Computed values

Task: estimate the HSE result for CuPt-ordered Ga0.5Al0.5As.
Answer: calculated electronic band gap 1.70 eV